We ran r²SCAN on TlInF6 (R-3) (with the lattice vectors of TlGaF6) (remark: doubtful) and found that its hole mass (harmonic mean over directions) is 1.917 m_e.

We ran r²SCAN on PbMg2ZnTe4 (Pmm2) (remark: doubtful) and found that its hole mass (harmonic mean over directions) is 0.529 m_e.

When CdClI (P21/m) is calculated with DFT-LDA, the hole mass (harmonic mean over directions) is 0.730 m_e.

We ran vdW-DF-cx on Cs2TiF2Br4 (C2/m) and found that its hole mass (harmonic mean over directions) is 1.162 m_e.

We ran r²SCAN on Sc2Se3 (Fddd) (uniaxial [001] strain of +3%) and found that its hole mass (harmonic mean over directions) is 0.367 m_e, its energy relative to the unstrained cell is 5.939 meV/atom and its uniaxial stress, positive in tension is 2.652 GPa.

When KYIn2Cl6 (R3) is calculated with SCAN, the hole mass (harmonic mean over directions) is 4.048 m_e.

When RbCrSnSe4 (P1) (P1 order with 67% unlike pairs) is calculated with r²SCAN (remark: doubtful), the hole mass (harmonic mean over directions) is 0.889 m_e.

We ran GGA-PBEsol on perovskite YGaO3 (Pnma) and found that its hole mass (harmonic mean over directions) is 1.131 m_e.